{"formula": "Al4CuRu3", "sg": "Pmmm, orthorhombic", "xc": "BLYP", "remark": "doubtful: it includes the strain energy of another functional's geometry", "enthalpy of formation [eV atom⁻¹]": -0.61}
{"formula": "MgHfSe3", "sg": "R-3", "xc": "GGA-PBEsol", "enthalpy of formation [eV atom⁻¹]": -1.24}
{"formula": "AuCu4Sn3", "sg": "Pmm2", "xc": "r2SCAN+SOC", "remark": "doubtful: it includes the strain energy of another functional's geometry", "enthalpy of formation [eV atom⁻¹]": 0.06}
{"formula": "SrMg2BiSb", "sg": "Cmcm", "xc": "PBEsol+D3(BJ)", "enthalpy of formation [eV atom⁻¹]": -0.62}
{"formula": "Ti4AlSn", "sg": "C2/m", "xc": "r2SCAN-L", "remark": "doubtful: it includes the strain energy of another functional's geometry", "enthalpy of formation [eV atom⁻¹]": -0.29}
{"formula": "La4Ga2N", "sg": "I4/mmm", "xc": "GGA-PBEsol", "enthalpy of formation [eV atom⁻¹]": -0.69}
{"formula": "Sn2PbSi", "sg": "I-42d", "xc": "HSE", "enthalpy of formation [eV atom⁻¹]": 0.18}
{"formula": "Ba4GeS5", "sg": "I4", "xc": "MS1", "remark": "doubtful: the cell isn't fully relaxed", "enthalpy of formation [eV atom⁻¹]": -1.84}
{"formula": "Al4GaP2As3", "sg": "I-4m2, tetragonal", "xc": "r²SCAN", "enthalpy of formation [eV atom⁻¹]": -0.63}
{"formula": "Y2InGaN4", "sg": "Amm2", "xc": "r²SCAN", "enthalpy of formation [eV atom⁻¹]": -0.89}
{"formula": "Cu2InGaTe4", "sg": "I-42m", "xc": "PET-OMat-S (machine-learned potential)", "enthalpy of formation [eV atom⁻¹]": -0.28}
{"formula": "ZnHg5Se2Te4", "sg": "P3m1, trigonal", "xc": "vdW-DF-cx", "remark": "doubtful: it includes the strain energy of another functional's geometry", "enthalpy of formation [eV atom⁻¹]": -0.12}
{"formula": "Co2LaSiGe", "sg": "I4mm, tetragonal", "xc": "DFT-LDA", "remark": "doubtful: it includes the strain energy of another functional's geometry", "enthalpy of formation [eV atom⁻¹]": -0.73}
{"formula": "Ti3Si", "sg": "Pm-3n, cubic", "xc": "GGA-PBEsol", "enthalpy of formation [eV atom⁻¹]": -0.51}
{"formula": "AlCuLu", "sg": "P63/mmc, hexagonal", "xc": "r2SCAN+SOC", "enthalpy of formation [eV atom⁻¹]": -0.42}
{"formula": "Zr3S3Se2Te", "sg": "P3m1, trigonal", "xc": "r²SCAN", "remark": "doubtful: it includes the strain energy of another functional's geometry", "enthalpy of formation [eV atom⁻¹]": -1.59}
{"formula": "antimony(III) telluride", "sg": "I41md, tetragonal", "xc": "DFT-LDA", "remark": "doubtful: it includes the strain energy of another functional's geometry", "enthalpy of formation [eV atom⁻¹]": 0.13, "lab value": "Sb2Te3 (rhombohedral, R-3m): formation enthalpy -56.5 kJ/mol, or -0.117 eV/atom (298 K)"}
{"formula": "V3Al", "sg": "Pm-3n", "xc": "DFT-LDA", "remark": "doubtful", "enthalpy of formation [eV atom⁻¹]": -0.13}
{"formula": "GaZr6Sb", "sg": "Pm-3, cubic", "xc": "DFT-LDA", "enthalpy of formation [eV atom⁻¹]": -0.41}
{"formula": "AgTaHf", "sg": "P4/nmm, tetragonal", "xc": "MACE-MPA-0 (machine-learned potential)", "enthalpy of formation [eV atom⁻¹]": -0.05}
{"formula": "YRb2H5", "sg": "I4mm, tetragonal", "xc": "HSE", "enthalpy of formation [eV atom⁻¹]": -0.19}
{"formula": "CsGeSb", "sg": "P3m1", "xc": "MACE-MPA-0 (machine-learned potential)", "enthalpy of formation [eV atom⁻¹]": -0.25}
{"formula": "MoGeO2", "sg": "C2/m", "xc": "DFT-LDA", "remark": "doubtful: it includes the strain energy of another functional's geometry", "enthalpy of formation [eV atom⁻¹]": -1.43}
{"formula": "Al3Ga4NP6", "sg": "R3m, rhombohedral", "xc": "r²SCAN", "enthalpy of formation [eV atom⁻¹]": -0.55}
{"formula": "HgPb2SSe2", "sg": "Imm2, orthorhombic", "xc": "vdW-DF3-opt2", "remark": "doubtful: it includes the strain energy of another functional's geometry", "enthalpy of formation [eV atom⁻¹]": -0.40}
{"formula": "Cs3Cl2Br", "sg": "P-3m1, trigonal", "xc": "r²SCAN", "enthalpy of formation [eV atom⁻¹]": -2.19}
{"formula": "ZnCaOSe", "sg": "P63mc, hexagonal", "xc": "SCAN", "remark": "doubtful: it includes the strain energy of another functional's geometry", "enthalpy of formation [eV atom⁻¹]": -2.00}
{"formula": "Au2MoNb2", "sg": "I4/mmm, tetragonal", "xc": "MACE-MPA-0 (machine-learned potential)", "enthalpy of formation [eV atom⁻¹]": -0.10}
{"formula": "Pd4S3O", "sg": "I-42m, tetragonal", "xc": "r²SCAN", "enthalpy of formation [eV atom⁻¹]": -0.48}
{"formula": "Al2Ga3InN6", "sg": "P3m1, trigonal", "xc": "r²SCAN", "enthalpy of formation [eV atom⁻¹]": -0.82}
{"formula": "AlAg8", "sg": "I4/mmm, tetragonal", "xc": "DFT-LDA", "remark": "doubtful: it includes the strain energy of another functional's geometry", "enthalpy of formation [eV atom⁻¹]": -0.02}
{"formula": "Sc2TeS", "sg": "P63/mmc, hexagonal", "xc": "GGA-PBEsol", "enthalpy of formation [eV atom⁻¹]": -1.68}